Calculated properties

- CrPtF6 in P-1: r²SCAN enthalpy of formation -2.2 eV per atom
- Hg8SeTe7 in Pmm2: LAK theoretical band gap Eg 0.0 eV
- Al-Ta-Ni compound AlTaNi2 in P4/mmm: PBEsol enthalpy of formation -0.4 eV per atom
- tetragonal CHN in I4mm, at 2 GPa: optB86b-vdW cell volume per atom 11 Å³/atom
- Ca2ScSbO6 in Fm-3m: r²SCAN CBM effective mass 0.40 m0
- BaCuTeO6 in P312: PBEsol+SOC DOS within ~0.2 eV of EF 0.556 states/eV per atom
- Cd3Se2Te in P2/m: LAK DOS within ~0.4 eV of EF 0.175 states/eV per atom
- vanadium platinum selenide VPt4Se10 in C2/m: r2SCAN+rVV10 DOS within ~0.4 eV of EF 0.270 states/eV per atom, spin polarization around the Fermi energy 40.92 %, largest single-site spin moment (m_max) 1.672 Bohr magnetons
- C10H10Cl4N2Pt in C2/m, at 1 GPa: r2SCAN+D3(BJ) maximum first-shell bond length around chlorine 2.804 Å, ΔV/V -4.419 %
- Y-Ni-Al compound YNi7Al4 in Pm: HISS cell volume per atom 13 Å³/atom
- strontium tin oxide SrSnO3 in Imma: PBEsol E_onset (α = 10 μm⁻¹) 3.163 eV, reflectivity at 589 nm 15.23 %, n(589 nm) 2.280, absorption index k at 589 nm 0.003, n(193 nm) 2.460, absorption index k at 193 nm 0.754
- InScPt2Ga2 in P-3m1, at 7.5 GPa: r²SCAN lattice parameter a 4.344 Å, unit-cell edge length c 6.027 Å, density 11.62 g/cm3, nearest-neighbor distance averaged over all atoms 2.638 Å, distance from platinum to the closest atom in its first coordination shell 2.513 Å, maximum first-shell bond length around platinum 3.202 Å
- Mn-Au-Ni compound Mn2Au4Ni3 in C2/m: HSE06 enthalpy of formation -0.2 eV per atom
- Ca3MgMo4O16 in C2: PBEsol enthalpy of formation -2.5 eV per atom
- cesium copper germanide Cs3CuGe4 in Pmmn: LDA (remark: doubtful: it includes the strain energy of another functional's geometry) enthalpy of formation -0.2 eV per atom
- Ti-Co-Cu-Al compound Ti4CoCu8Al3 in P4/mmm, -1.6% biaxial strain in the (001) plane: PBEsol net magnetic moment μ 0.2 μB/atom